Computed values

At the r2SCAN on HSE06 geometries level, Ru on Si's site in 4H-SiC [P63mc] (4H polytype, charge +1, spin 1/2, on the hexagonal site of Si, about C1 symmetry, nucleus: Si with 4 C at 1.88 to 1.90 Å, 3.12 Å from the atom with the most spin) (remark: sensitive to the k-mesh; the isotropic part lacks core polarization) shows an isotropic ²⁹Si hyperfine coupling a of -11.5 MHz and an axial ²⁹Si hyperfine coupling b (A∥ = a + 2b) of -3.88 MHz.